Simulation summary

C₂₂H₁₂Se₄ (space group P1̄, No. 2) by PET-OMat-S+D3(BJ) (machine-learned potential) => min. optical phonon freq. at Γ (imag. as negative) 20.44 cm-1